Cu3Sn (P63/mmc), +3% uniaxial strain along [1-100] / r²SCAN+D3(BJ)-ATM / density of states within about 0.2 eV of the Fermi level: 0.266 states/eV per atom / uniaxial stress, positive in tension: 2.352 GPa
Ag$_{3}$W$_{4}$ (No. 42), -3% uniaxial strain along [001] / DFT (PBE) / density of states within about 0.2 eV of the Fermi level: 0.607 states/eV per atom / energy relative to the unstrained cell: 9.759 meV/atom / uniaxial stress, positive in tension: -6.266 GPa
simple cubic tin / SCAN / density of states within about 0.2 eV of the Fermi level: 0.538 states/eV per atom / mean Fermi velocity: 13.69 10⁵ m/s
TiSi (titanium monosilicide) (No. 65) / PBE+SOC / density of states within about 0.2 eV of the Fermi level: 0.543 states/eV per atom
MnPd (No. 166) / WC (remark: not the ground state) / density of states within about 0.2 eV of the Fermi level: 0.717 states/eV per atom / mean Fermi velocity: 4.943 10⁵ m/s / spin polarisation near the Fermi level: -55.86 % / largest spin moment on one atom: 3.866 μB [observed: MnPd (P4/mmm): ordered moment = 4.4 μB (for Mn, neutron diffraction)]
CoB (Pnma) / DFT (PBE) (remark: doubtful) / density of states within about 0.2 eV of the Fermi level: 0.211 states/eV per atom
Pd$_{2}$Si (palladium silicide) (No. 194) / r²SCAN+rVV10 / density of states within about 0.2 eV of the Fermi level: 0.430 states/eV per atom
MoReS$_{2}$Se$_{2}$ (No. 187) / PBE+D3(BJ) / density of states within about 0.2 eV of the Fermi level: 0.462 states/eV per atom / spin polarisation near the Fermi level: 11.73 % / largest spin moment on one atom: 0.370 μB
C$_{2}$ScTi (No. 166), +2% uniaxial strain along [0001] / DFT (PBE) / density of states within about 0.2 eV of the Fermi level: 0.441 states/eV per atom / mean Fermi velocity: 5.468 10⁵ m/s / energy relative to the unstrained cell: 3.721 meV/atom / uniaxial stress, positive in tension: 5.381 GPa
MoN$_{4}$Nb$_{2}$Zr (No. 156), on the lattice of ZrW2MoN4 / DFT (PBEsol) / density of states within about 0.2 eV of the Fermi level: 0.280 states/eV per atom
HfSi (Cmmm), on the lattice of TiSi / DFT (PBE) / density of states within about 0.2 eV of the Fermi level: 0.326 states/eV per atom / mean Fermi velocity: 6.871 10⁵ m/s
La2PdSi6 (Amm2) / DFT (PBE) / density of states within about 0.2 eV of the Fermi level: 0.358 states/eV per atom
Co$_{2}$Fe$_{2}$N (No. 123), -1.2% biaxial strain in the (001) plane / DFT (PBE) / density of states within about 0.2 eV of the Fermi level: 0.925 states/eV per atom / largest spin moment on one atom: 2.306 μB / energy relative to the unstrained cell: 4.035 meV/atom / mean in-plane stress, positive in tension: -5.165 GPa
AgAl$_{6}$CoCu$_{2}$ (No. 156), +2.25% shear strain between [1-100] and [11-20] / WC / density of states within about 0.2 eV of the Fermi level: 0.201 states/eV per atom
C$_{2}$InMn$_{6}$Zn (No. 123) / DFT (PBE) / density of states within about 0.2 eV of the Fermi level: 0.940 states/eV per atom / spin polarisation near the Fermi level: -43.08 % / largest spin moment on one atom: 1.865 μB
CuTi (No. 129), -3% biaxial strain in the (001) plane / DFT (r2SCAN) / density of states within about 0.2 eV of the Fermi level: 0.535 states/eV per atom / mean Fermi velocity: 4.399 10⁵ m/s